Computed values

crystal; space group; system; functional; remark; result
an adlayer of dmap on Al/Cu-terminated θ-CuAl2(101); -; 1.41 nm² cell, dmap: 1-dimethylamino-2-propoxide; rev-vdW-DF2; -; "Φ at 0.7 adsorbates per nm² 3.44 eV; Δq_Bader per adsorbate (mean, negative for electron gain) at 0.7 nm⁻² -0.99 e; Φ at 1.4 adsorbates per nm² 2.68 eV; Δq_Bader per adsorbate (mean, negative for electron gain) at 1.4 nm⁻² -1.06 e; Φ at 2.1 adsorbates per nm² 2.68 eV; Δq_Bader per adsorbate (mean, negative for electron gain) at 2.1 nm⁻² -0.99 e"
short-circuited NiSi2(001)/HfO2(001)/NiSi2(001) capacitor with a ferroelectric Pca2_1 film and Ni-terminated electrodes; -; 8-cation-plane slab, NiSi2 in the fluorite structure epitaxially strained to the slab, atomically abrupt contacts, no domain walls, zero of polarization at cubic fluorite; r2SCAN+rVV10; "the same calculation in HSE06 missed its lab check; the electrode is strained by up to 6.7%"; hole Schottky barrier height with polarization pointing toward the interface 1.76 eV
SiO2(001) slab; P4_2/mnm; rutile-type structure, 16.0 Å slab, with a stepped cut in a cell of 5.92 × 5.92 Å, for the outermost O atom; DFT-r2SCAN; may depend on the slab's thickness; "QTAIM atomic charge -1.57 e; minimum O-Si distance 1.619 Å"
Ru-on-Ru(10-11) thermal ALD (Ru(EtCp)(dmpd) → O3); -; doses: 10 Pa for 2 s then 100 Pa for 10 s, with 5 s purges, dmpd: 2,4-dimethylpentadienyl; a mean-field microkinetic model on rev-vdW-DF2 (worse than guessing on published processes); "this model missed its lab check; the model has no sink for the precursor's carbon, so any that stays limits growth; saturation is unsure, as dense layers rebuild the surface; self-limited growth"; "net Ru growth per cycle at 200 °C 0.83 atoms/nm²; net Ru growth per cycle at 300 °C 1.1 atoms/nm²; net Ru growth per cycle at 400 °C 1.1 atoms/nm²"